Calculated properties

With TASK, we obtain for Ba4H4At3Br (I4mm) a conduction-band effective mass of 0.55 m₀.